First-principles data

[DFT-HSE06] alpha-CaF₂, hydrogen at an interstitial site neighboring a fluorine interstitial, most favourable atomic arrangement for each defect charge (remark: not checked against measurements): relaxation volume for q = +1, EF at the VBM = 15.9 Å^3, relaxation volume ΔV_rel of the +1 charge state, Fermi energy at the conduction band edge = 28.1 Å^3